Computed values

Calculations on a S-for-F substitution (S_F) in MgSrF4 (Cmc2_1) (site at 0 0.08 0.57, multiplicity 4, Wyckoff letter a) with r²SCAN with HSE06 band edges (remark: further charges may be stable) yield a number of singly occupied orbitals in the +3 charge state of 0.00, a number of singly occupied orbitals in the +1 charge state of 0.00, a number of singly occupied orbitals in the 0 charge state of 1 and a number of singly occupied orbitals in the -1 charge state of 0.00. With r²SCAN+rVV10 with HSE06 band edges, we obtain for Mo on S's site in 2H-MoS2 (P63/mmc) (remark: The perfect crystal gains by a distortion that a defect or a carrier set off in another calculation, so it is probably unstable at 0 K, and these numbers are for the undistorted form) a number of singly occupied orbitals in the +1 charge state of 1 and a number of singly occupied orbitals in the 0 charge state of 2. Calculations on a N-for-Se substitution (N_Se) in MoSeS (P-6m2) with r²SCAN+rVV10 with HSE06 band edges (remark: further charges may be stable) yield a number of singly occupied orbitals in the 0 charge state of 1. Calculations on Ge vacancy in LiCa7Ge3H3 (Pnma) (site 4c at 0.39 0.25 0.42) with r²SCAN with HSE06 band edges (remark: further charges may be stable) yield a number of singly occupied orbitals in the +3 charge state of 1 and a number of singly occupied orbitals in the +2 charge state of 0.00. Calculations on Co on Mg's site in Ag2MgGeO4 (I-4) with r²SCAN with HSE06 band edges (remark: further charges may be stable) yield a number of singly occupied orbitals in the +1 charge state of 4 and a number of singly occupied orbitals in the 0 charge state of 3. Calculations on a Cr-for-Ga substitution (Cr_Ga) in chalcopyrite-ordered GaSb0.5As0.5 with r²SCAN+rVV10 with HSE06 band edges yield a number of singly occupied orbitals in the 0 charge state of 3 and a number of singly occupied orbitals in the -1 charge state of 4. With r²SCAN with HSE06 band edges, we obtain for a C-for-O substitution (C_O) in beta-BeO a number of singly occupied orbitals in the +4 charge state of 0.00, a number of singly occupied orbitals in the +2 charge state of 0.00, a number of singly occupied orbitals in the +1 charge state of 3, a number of singly occupied orbitals in the 0 charge state of 2, a number of singly occupied orbitals in the -1 charge state of 1 and a number of singly occupied orbitals in the -2 charge state of 0.00. With r²SCAN with HSE06 band edges, we obtain for a P-for-Si substitution (P_Si) in SnTiCa2Si2O10 (P-1) (remark: further charges may be stable) a number of singly occupied orbitals in the +1 charge state of 0.00 and a number of singly occupied orbitals in the 0 charge state of 1.